According to DFT (LDA), Ti3GeO8 (P3m1) (remark: doubtful: it includes the strain energy of another functional's geometry) has an enthalpy of mixing ΔH_mix from the P63/mmc end members TiO2 and GeO2 of -40.67 meV atom⁻¹.

At the rigid-ion Morse (force field) level, TiGeO4 (P63mc) (remark: doubtful: the cell and its end members may not have kept one structure) shows an enthalpy of mixing ΔH_mix from the P63/mmc end members TiO2 and GeO2 of 0.754 meV atom⁻¹.